| compound | space group | system | method | remark | result |
|---|---|---|---|---|---|
| amorphous indium gallium zinc oxide with an atomic ratio of In:Ga:Zn = 3:2:1 | - | O atom (bonded to 2 In, 1 Ga and 1 Zn at 1.83 to 2.20 Å), pristine structure from quench run 4 | r²SCAN with semicore states | such values missed their lab check; a learned potential made the glass | electric quadrupole coupling constant C_Q of the O-17 nucleus -2.79 MHz |
| amorphous InZnO_x (In/Zn = 5/1) | - | O atom (bonded to 4 In at 2.14 to 2.29 Å), pristine structure from quench run 4 | r²SCAN with semicore states | such values missed their lab check; a learned potential made the glass | electric quadrupole coupling constant C_Q of the O-17 nucleus 1.78 MHz |
| bare Si(100), with buckled dimers (p(2×2)) | - | surface Si atom (bonded to H and 3 Si; 0.2 Å below the adsorbate-free surface's top heavy atom) beside reacted SiH2(NHtBu)2 (split into C8H21N2Si (on Si) and H (on Si)), coverage 0.42 per nm² | r²SCAN ΔSCF on r²SCAN+rVV10 geometries | its lab check passed, but had no case like this; other products may be lower | Si 2p3/2 core-level binding energy (CLBE, from the surface's pre-adsorption vacuum level, aligned to one measured peak) 104.10 eV; Si 2p3/2 core-level shift with respect to the substrate line -0.14 eV; Si 2p3/2 CLS in the initial-state approximation, relative to the substrate peak -0.32 eV; relaxation contribution to the Si 2p3/2 chemical shift with respect to the substrate peak 0.18 eV |
| subsurface boron occupying an interstitial position in Cu(110) | - | areal boron concentration 1.8 nm⁻², lowest-energy configuration with the atom 2.15–4.3 Å below the surface | BEEF-vdW on rescaled rev-vdW-DF2 geometries | the same calculation in rev-vdW-DF2 missed its lab check on pure metals | energy change on absorbing one boron atom from BH₃ gas, leaving 3/2 H₂ in the gas phase (negative if energy is released) 0.79 eV; energy relative to the B adatom 0.36 eV |
| amorphous indium gallium zinc oxide with an atomic ratio of In:Ga:Zn = 5:1:3 | - | O atom (bonded to 4 In; 3.06 Å from the defect) at an O vacancy holding one H (charge -1; as H on metal; the missing O was bonded to 2 In and 2 Zn; nearest metals In at 1.7 Å, In at 2.0 Å, Zn at 2.3 Å, Zn at 2.9 Å and Ga at 3.6 Å) | DFT-r2SCAN | such values missed their lab check; a learned potential made the glass; it may ionize in a larger cell; metals trap two of the electrons, and in HSE06 such forms are almost never as stable as charge +1 | electric quadrupole coupling constant C_Q of the O-17 nucleus -2.42 MHz; asymmetry η_Q of the quadrupole coupling tensor 0.52 |
| α-cristobalite SiO₂(101) surface with 4.9 single silanol groups per nm² | - | band of the O-H stretch of OH bonded to Ru (one mode per cell) at the reacting site after the step O-Ru(C5H5)(CO)2* + H2O → O-Ru(OH)(CO)2* + CpH (earlier: RuCpEt(CO)2 binds at O-H and loses Et as C2H6), supercell cross-section 1.6 nm² | r²SCAN+rVV10 | the product may have lower forms | bond length averaged over the stretching bonds 0.961 Å; bond-parallel Cartesian force constant k_∥ between the two bonded atoms 50.4 eV/Å² |
| amorphous indium gallium zinc oxide with an atomic ratio of In:Ga:Zn = 1:2:1 | - | H atom (of a hydroxyl; nearest O at 0.970 and 2.05 Å; its O has Ga at 1.87 Å (which has 4 O), Zn at 2.02 Å (4 O)) at interstitial H (charge +1; as a hydroxyl; nearest metals Ga at 2.5 Å, Zn at 2.5 Å, Zn at 2.6 Å, In at 2.8 Å and Ga at 3.0 Å) | DFT-r2SCAN | such values missed their lab check, which had only other elements; a learned potential made the glass | quadrupolar coupling C_Q(²H) 0.278 MHz; asymmetry η_Q of the quadrupole coupling tensor 0.06 |
| AlAs | F4̄3m | aluminum recoil atom, primary knock-on atom with 4 bonds to As, initial kinetic energy 10.9 eV, directed along [-1 1 0.2], 43° from head-on with a bonded neighbor, aimed 0.6 Å wide of the Al atom 4.0 Å ahead, one 144-atom simulation at 0 K | RPBE on r²SCAN geometries | not checked against measurements | E_stored (relaxed defect configuration) 4.71 eV |
| bond-breaking step MoOCl₄* → MoCl₄* + oxygen adatom on molybdenum (110) with a preadsorbed CO density of 10.7 nm⁻² | - | cell cross-section 1.12 nm^2 | rev-vdW-DF2 | this method missed its lab check on clean surfaces' barriers; a pose with a barely broken bond is lower; an adsorbed state may be short-lived; it may split as it lands; the layer rearranges into a higher form than its reference, and a lower one may exist; only an estimate, as no saddle converged | energy barrier for the surface reaction from the adsorbed initial state 0.06 eV |
| rutile GeO₂ | - | nearest-neighbor Ga_Ge–Si_Ge pair, charge +1, spin 1, about Cs symmetry, nucleus: Si with 6 O at 1.73 to 1.85 Å, part of the defect, 4.62 Å from the atom with the most spin | DFT-HSE06 | - | atomic spin population (Voronoi partitioning) -0.011 electrons; N_s↑ − N_s↓ in the atom's PAW sphere -0.002 electrons; integrated p spin density inside the atomic PAW sphere -0.006 electrons; d-orbital spin population in the atom's PAW sphere -0.003 electrons |
| reaction Co(tmeda)Cl2* → Co(tmeda)Cl* + Cl* on Si-terminated CoSi2(111) precovered with 6.1 I per nm² | - | 1.49 nm² cell, tmeda: tetramethylethylenediamine | r²SCAN+rVV10//rev-vdW-DF2 | the same calculation in rev-vdW-DF2 missed its lab check on clean surfaces' barriers; an adsorbed state may be short-lived; the layer rearranges into a higher form than its reference, and a lower one may exist; the search may have missed a lower arrangement of the layer; no saddle, and the path may rise further | proposed-path barrier height above the adsorbed initial state 0.09 eV |
| a-Si₂N₂O (1.7 NH₂ nm⁻², 3.4 OH nm⁻², 3.4 NH nm⁻²) | - | etch step (*N)(*O)2Si(NH2) + HF(g) → (*N)(*O)SiF(NH2) + *OH (HF breaking the Si-O back bond), Si site with initial bond lengths Si-O 1.63, 1.64 Å and Si-N 1.71, 1.72 Å, breaking the 1.63 Å bond, 1.18 nm² cell | r²SCAN+rVV10 | one patch of a glass that a learned potential made; one site of one small amorphous model; the surface is metastable, as it has a lower form | pre-reaction highest occupied energy level of the slab with respect to vacuum -5.58 eV; vacuum-referenced lowest unoccupied eigenvalue of the slab prior to the step -1.15 eV |
| amorphous In-Zn oxide (In:Zn = 1:1) | - | O atom (bonded to 3 In and 1 Zn at 2.06 to 2.30 Å), defect-free, quenched sample 6 | r²SCAN with semicore states | such values missed their lab check; a learned potential made the glass | electric quadrupole coupling constant C_Q of the O-17 nucleus -1.86 MHz |
| F-43m GaP host with oxygen incorporated at 1.56% of the phosphorus lattice positions (3.9×10²⁰ cm⁻³) | - | periodic neutral impurities, r2SCAN lattice of the undoped host, spin-orbit coupling neglected | TASK on r²SCAN geometries | not checked against measurements | theoretical forbidden energy gap of the dopant-free host 2.368 eV |
| an O vacancy near the interface of amorphous ZrO2 on amorphous Al2O3 | - | 2.0 Å into the amorphous ZrO2 from interface 1, at a site bonded to 3 Zr | DFT-HSE06 | one site in one model; the glass itself may hold the carrier; not converged with the cell's size; this method missed its lab check | ε(0/-1) − E_VBM, a-ZrO₂ 4.59 eV; E_c − E(0/-1), amorphous ZrO₂ 0.48 eV; ε(0/-1) − E_VBM, a-Al₂O₃ 4.63 eV; E_c − E(0/-1), amorphous Al₂O₃ 0.81 eV |
| a single Mg adatom at an A step (with a square microfacet) of Ir(111) | - | - | transition-state theory on r²SCAN+rVV10 | this method missed its lab check on barriers | adatom jump rate per path on the terrace at 25 °C 2.6e+10 s⁻¹; adatom jump rate per path on the terrace at 100 °C 6.8e+10 s⁻¹ |
| amorphous GaZnO_x (Ga/Zn = 2/1) | - | O atom (bonded to 2 Ga and 1 Zn; 3.60 Å from the defect) at interstitial H (charge +1; as a hydroxyl; nearest metals Ga at 2.5 Å, Zn at 2.6 Å, Ga at 3.2 Å, Zn at 3.3 Å and Ga at 3.3 Å) | HSE06 on r²SCAN geometries | such values missed their lab check; a learned potential made the glass; includes a lasting rearrangement of the glass | electric quadrupole coupling constant C_Q of the O-17 nucleus 5.71 MHz |
| wurtzite GaN | P6₃mc | point defect Ir_Ga, charge -1, spin 3/2, about C3v symmetry, nucleus: Ir with 4 N at 2.11 to 2.14 Å, part of the defect and with the most spin | r²SCAN on HSE06 geometries | - | atomic spin population (Voronoi partitioning) 1.932 electrons |
| aqueous NH₂O⁻ cleavage of edge-site SiH-H (Si-H bond) on a 10-atom Si cage with H capping as on a (100) face, a cluster model of silicon | - | 3 additional explicit H₂O, etchant at 1 mol L⁻¹, associative reaction path | r²SCAN-D4/SMD//B3LYP-D4 | this method missed its lab check | ΔG‡(25 °C, largest rise from reactants or any earlier minimum) 59.3 kJ mol⁻¹; log10 of the per-bond transition state theory rate in s⁻¹ at 25 °C in 1 M etchant 2.4 |
| 4H-SiC(000-1), with one H on each top C atom | - | etch step (*Si)3CH + OH(g) → (*Si)3C• + H2O(g) (OH• taking H), 0.98 nm² cell | HSE06-D3(BJ)//r²SCAN+rVV10 | not checked against measurements; its electronic state is in doubt; on the hexagonally stacked one of this polytype's two terraces; the gas has taken charge in one state, which semilocal DFT tends to put too low | energy of adsorption before the reaction step (negative if bound) -0.08 eV |
| H-covered Ru(0001) (θ = 1 ML, fcc sites) | - | C atom (in a molecule with no bond to the surface; bonded to H, 2 C and Ru; one of 8 alike) of intact adsorbed Ru(EtCp)2, areal coverage of 0.99 per square nanometer | r²SCAN on r²SCAN+rVV10 geometries | the hole is probably overscreened in this small cell | Bader charge on core-ionised C, counting the hole's positive charge -1.21 e; change in adsorbate Bader electron population from the ground state to the core-hole state (overestimates electron transfer) 0.33 |
| the product complex of the gas-phase ligand exchange GeCl4 + In(CH3)3 → GeCl3CH3 + In(CH3)2Cl | - | singlet | ωB97X-D3(BJ) | - | d(In–Cl) for the bond formed by the reaction 2.40 Å; Mayer bond order for the indium–chlorine bond established in the course of the reaction 0.80 |
| HfZrO₄ | Pc | point defect Pt_Hf, polar orthorhombic phase, Hf and Zr in alternate (001) planes, charge -3, spin 1/2, about C1 symmetry, nucleus: Zr with 7 O at 2.02 to 2.33 Å and 1 Pt at 2.77 Å, 2.77 Å from the atom with the most spin | DFT-HSE06 | hardly checked against measurements for such a metal; this charge is never the stable one; the isotropic part is numerically unsure by about 3 MHz; the isotropic part lacks core polarization | a_iso(⁹¹Zr) 2.81 MHz |
| excess carbon atom in a-Ta₅₀C₂₅N₂₅ | - | in one cell, at the highest saddle of the easiest endless path, with nearby atoms N 1.92, Ta 2.10, Ta 2.16, Ta 2.18, Ta 2.33 Å away, without zero-point energy | DFT-r2SCAN | not checked against measurements; a most stable site has a host atom moved to another place, and a lower one may have been missed; exchange with the host's own atoms wasn't searched, and may be easier; for H in metallic glasses such barriers are mostly above the measured ones; a learned potential made the glass | diffusion barrier 3.46 eV |
| an O vacancy near the interface of ZrO2/SiO2 on Si(001) | - | 0.4 Å into the amorphous SiO2 from interface 3, the second interface of SiO2 with ZrO2, at a site bonded to 1 Si + 2 Zr | DFT-HSE06 | one site in one model | total spin magnetic moment (q = +2) 0.00 Bohr magnetons; closest Si···Zr approach across the vacancy at charge state +2 3.66 Å |
| excess chlorine atom in a-TiN | - | in one cell, at the most stable site, with nearby atoms Ti 2.37, Ti 2.46, Ti 2.53, Ti 2.61, N 2.67, Ti 2.77 Å away, without zero-point energy | RPBE on rescaled r²SCAN geometries | not checked against measurements; the glass itself settled at a site, which makes this unsure; a most stable site has a host atom moved to another place, and a lower one may have been missed; a learned potential made the glass | incorporation energy per atom at the most stable site (Cl₂ gas reference) -0.91 eV |
| Ge₄SeS₃ | P1̄ | point defect Sb_S, alloy with ordered site occupancy, 2i crystallographic site with 3 adjacent germanium atoms, 2.44 Å away on average | r²SCAN+rVV10 | - | closest antimony–germanium distance, charge state +1 2.68 Å; magnitude of the Sb displacement from its lattice site for defect charge +1 0.43 Å; closest antimony–germanium distance, charge state -1 2.67 Å; magnitude of the Sb displacement from its lattice site for defect charge -1 0.22 Å |
| Te-doped 2H-MoSe₂ (P63/mmc) with 2.08% of Se sites substituted (6.7×10²⁰ cm⁻³) | - | ordered uncharged dopants in a bulk layered crystal, r2SCAN+rVV10-optimized lattice of the undoped material, spin-orbit effects ignored | HSE06 on r²SCAN+rVV10 geometries | not checked against measurements | v_doped/v_undoped (conduction band velocity, supercell folding corrected, at the filling level for one electron per dopant) 1.02; unfolded CB spectral weight at E_F assuming 1 e⁻ per dopant 99 %; Te-derived fraction of the conduction band (CB) at the nominal Fermi level for one electron per impurity 1.1 %; percentage contribution of the replaced atom to the undoped conduction band, at the level it would fill to if each dopant gave one electron 0.5 % |
| gaseous AsMe2(NiPr2) | - | name: (diisopropylamino)dimethylarsine | binary-encounter-Bethe (BEB) theory on G0W0 levels//ωB97X-D3(BJ) | not checked against measurements | σ_ion (total, electron impact, 8 eV) 0.0352 Å²; σ_ion (total, electron impact, 10 eV) 0.724 Å²; σ_ion (total, electron impact, 12 eV) 1.72 Å²; σ_ion (total, electron impact, 15 eV) 4.91 Å²; σ_ion (total, electron impact, 20 eV) 12.1 Å²; σ_ion (total, electron impact, 30 eV) 22.3 Å² |
| unmodified aluminum (111) | - | ordered monolayer of the carboxylic acid C7H5F9O2 (R-COOH → RCOO* + ½ H2, R = 1H,1H,2H,2H-perfluorohexyl), molecules packed at 3.63 per nm², 1 to a cell | optB88-vdW on rev-vdW-DF2 geometries | not checked against measurements; noisy by about 0.05 eV | Φ_bare 4.22 eV |
| gas-phase proton-transfer reaction Ga(CH₃)₂(OH) + H₂O → Ga(CH₃)(OH)₂ + CH₄ | - | - | r²SCAN-D4//ωB97X-D3(BJ) | - | heat of reaction ΔH at 298 K -80.9 kJ mol⁻¹ |
| clean m-HfO₂(001) | - | surface O atom (bonded to 2 Hf, and to Hf of the adsorbate; 0.1 Å above the adsorbate-free surface's top heavy atom) beside intact adsorbed HfCl4, areal coverage of 0.95 per square nanometer | r²SCAN on r²SCAN+rVV10 geometries | the surface is metastable, as it has a lower form; partly dissociated, with a bond stretched by over 18%; a bond of the surface opens | ground-state partial charge on O from Bader analysis -1.29 e; Bader charge on core-ionised O, counting the hole's positive charge -0.79 e |